First-principles data

AlPtLa2 [R3m, #160] by MACE-MPA-0 (machine-learned potential) → volume 25.3 Å³/atom
Y6AsSe5 [C2/m, #12] by DFT (r2SCAN) → volume 24.1 Å³/atom
WYN2 [Pnma, #62] by DFT (PBEsol) → volume 11.7 Å³/atom
Ni6ZnCdO14 [R3] by PET-OMAD-S (machine-learned potential) → volume 10.6 Å³/atom
TaNb2B4 [Immm] by OFR2 → volume 10.3 Å³/atom
Ga2Zr6P [P-62m, #189] by HISS → volume 19.8 Å³/atom
Zn4Ir8TiZrHf2 [Imm2, #44] by MACE-MPA-0 (machine-learned potential) → volume 15.3 Å³/atom
AgCeSi2 [Cmcm, #63] by PET-OMat-S (machine-learned potential) → volume 19.4 Å³/atom
ScZr2Bi [Cmcm] by DFT (r2SCAN) → volume 24.4 Å³/atom
RhCoSb4 [Pc, #7] by DFT (PBEsol) → volume 20.6 Å³/atom
PdNi5Te4Se4 [Imm2] by DFT (PBEsol) → volume 19.5 Å³/atom
Cu3CaGe4O12 [Im-3, #204] by MACE-MPA-0 (machine-learned potential) → volume 9.9 Å³/atom
Ge2Si5C [I-4] by DFT (PBEsol) → volume 17.5 Å³/atom
Ag2Pd [I4/mmm, #139] by DFT (LDA) → volume 15.3 Å³/atom
RuNb8 [I4/mmm, #139] by PET-OMat-S (machine-learned potential) → volume 17.8 Å³/atom
NiMgO2 [P-6m2, #187] by rigid-ion Morse (force field) → volume 11.1 Å³/atom